DFT results

According to r²SCAN, orthorhombic Tl2AgSb (space group Amm2) has a density of states within about 0.2 eV of the Fermi level of 0.300 states/eV per atom. At the v2-sregTM level, rhombohedral Fe4CoAl2 (space group R-3m) shows a density of states within about 0.2 eV of the Fermi level of 0.727 states/eV per atom, a spin polarisation near the Fermi level of -17.06 % and a largest spin moment on one atom of 2.167 μB. According to LDA, trigonal Ga4N2AsSb (space group P3m1) has a density of states within about 0.2 eV of the Fermi level of 0.205 states/eV per atom. According to PBEsol+SOC, tetragonal Ni5Mn2Sb (space group I4/mmm) has a density of states within about 0.2 eV of the Fermi level of 0.632 states/eV per atom, a largest spin moment on one atom of 3.152 μB and a largest orbital moment on one atom, in size of 0.016 μB. According to PBEsol, tetragonal Pb2HgSTe2 (space group I4/mmm) (4.5 GPa) has a density of states within about 0.2 eV of the Fermi level of 0.124 states/eV per atom. At the BLYP level, monoclinic Au6InSn2 (space group C2/m) (shear strain of +0.75% between the [100] and [010] directions) shows a density of states within about 0.2 eV of the Fermi level of 0.334 states/eV per atom. According to PBEsol, trigonal CoNi3TaGe (space group P3m1) has a density of states within about 0.2 eV of the Fermi level of 0.728 states/eV per atom. At the SG4 level, SnWSe4 (space group P2/m) shows a density of states within about 0.2 eV of the Fermi level of 0.379 states/eV per atom. At the OFR2 level, monoclinic Au3Sn4 (space group C2/m) shows a density of states within about 0.2 eV of the Fermi level of 0.375 states/eV per atom. At the HSE06 level, tetragonal Yb2Sc2O (space group P4/mmm) (8 GPa) shows a density of states within about 0.2 eV of the Fermi level of 0.734 states/eV per atom. According to r²SCAN, tetragonal Ba2Pt2Pd2P3 (space group I-4m2) (cell parameters taken from Ca2Pt2Pd2P3) has a density of states within about 0.2 eV of the Fermi level of 0.440 states/eV per atom. According to r²SCAN, cubic TiMn4In (space group F-43m) (remark: doubtful) has a density of states within about 0.2 eV of the Fermi level of 0.505 states/eV per atom, a spin polarisation near the Fermi level of 22.39 %, a shear modulus (Hill average) of 53.02 GPa, a Young's modulus (Hill average) of 132.0 GPa, an elastic constant C11 of 149.2 GPa and an elastic constant C12 of 54.82 GPa. At the LDA level, tetragonal PbSn2ZnSe4 (space group P4mm) shows a density of states within about 0.2 eV of the Fermi level of 0.097 states/eV per atom. According to PBEsol+SOC, tetragonal Co4ZnIn3 (space group P4/mmm) has a density of states within about 0.2 eV of the Fermi level of 0.671 states/eV per atom. According to TPSS, tetragonal AgCuBi (space group I4/mmm) (uniaxial [100] strain of +2.4%, laterally clamped) has a density of states within about 0.2 eV of the Fermi level of 0.456 states/eV per atom. At the LDA level, tetragonal AgNi2VS4 (space group P-42m) (+2% biaxial strain parallel to (001)) (remark: doubtful: the smearing may have much effect on the result) shows a density of states within about 0.2 eV of the Fermi level of 1.138 states/eV per atom and a largest spin moment on one atom of 0.000 μB. According to HSE06, MgLi3 (space group Pm-3m) (on the lattice of MgGa3) has a density of states within about 0.2 eV of the Fermi level of 0.355 states/eV per atom. At the optB88-vdW level, cubic tantalum monophosphide (space group Fm-3m) shows a density of states within about 0.2 eV of the Fermi level of 0.701 states/eV per atom and a mean Fermi velocity of 7.285 10⁵ m/s. At the OFR2 level, tetragonal La2Ir3RhGe4 (space group P-4m2) (5 GPa) shows a density of states within about 0.2 eV of the Fermi level of 0.552 states/eV per atom. At the LDA (VWN) level, tetragonal TiAu2Zn (space group P4/mmm) shows a density of states within about 0.2 eV of the Fermi level of 0.842 states/eV per atom, a mean Fermi velocity of 4.436 10⁵ m/s and a largest spin moment on one atom of 0.000 μB. At the TM level, tetragonal lanthanum monobismuthide (space group P4/mmm) (6 GPa) shows a density of states within about 0.2 eV of the Fermi level of 0.481 states/eV per atom. According to v2-sregTM, cubic CaLi (space group Pm-3m) has a density of states within about 0.2 eV of the Fermi level of 0.919 states/eV per atom and a mean Fermi velocity of 5.562 10⁵ m/s. According to WC, orthorhombic TiW2Al6 (space group C222) (6 GPa) has a density of states within about 0.2 eV of the Fermi level of 0.781 states/eV per atom. At the HISS+SOC level, tetragonal La2ZrO2 (space group I4/mmm) shows a density of states within about 0.2 eV of the Fermi level of 0.587 states/eV per atom.